Calculated properties

Within diffusion Monte Carlo on cohesion (with LDA's fixed nodes), magnesium chloride diammoniate in Imma is found to have a cohesive energy by diffusion Monte Carlo of 3.49 eV per atom.
Within DFT (r2SCAN), barium pernitride in C2/c (NSP calculation) is found to have a density of 4.95 g/cm³ and a states at Fermi level of 0.476 per eV per atom.
Ti2Sn3O10 in Cmm2 was studied in hybrid DFT (HSE06), where its calculated band gap equals 3.6 eV.
monoclinic copper germanium sulfide was studied in r2SCAN+rVV10, where its volume equals 18 Å³/atom.
Within r2SCAN0, LaMoO4 in C2/c is found to have a volume of 14 Å³/atom.
Y3Fe2Si3 in Cmcm was studied in DFT (r2SCAN), where its shear modulus equals 69 GPa and its Young's modulus equals 165 GPa.
The (023) surface of Sc2TiO5 in Cmc21 was studied in DFT (r2SCAN), where its surface energy equals 1.1 J/m2.
Within DFT (r2SCAN), Ti5Sn in Cmcm is found to have a calculated band gap of 0.0 eV.
arsenous chloride in P212121 was studied in HSE06+D3, where its magnetic moment equals 0.0 μB/atom.
Within r2SCAN+rVV10, ZrAsTe in Immm is found to have a density of 6.85 g/cm³, an energy above competing phases of -13 meV/atom, a cohesive energy of 4.89 eV/atom and a states at Fermi level of 0.11 per eV per atom.
Ni2HfSb in P63/mmc was studied in a learned potential, at 300 K with vibrations, on a structure that the potential relaxed and DFT didn't, where its volume at 300 K with vibrations by a learned potential equals 15.64 Å³ per atom.
Within DFT (r2SCAN), TaGaAl2 in I4/mmm is found to have a magnetic moment of 0.0 μB/atom.
Ga2VO4 in Imma was studied in hybrid DFT (HSE06), where its bulk modulus in HSE06 equals 202.6 GPa, its shear modulus in HSE06 equals 86 GPa and its Young's modulus in HSE06 equals 227 GPa.
Within r2SCAN+rVV10, the NaAgCdS2 (100) surface in P2/m is found to have a surface energy of 0.5 J/m2.
the tau-boride Co20Al3B6 (111) surface was studied in DFT (r2SCAN), where its surface energy equals 2.3 J/m2.
Ca2Sn3O8 in C2/m was studied in DFT (r2SCAN), where its shear modulus equals 51 GPa and its Young's modulus equals 135 GPa.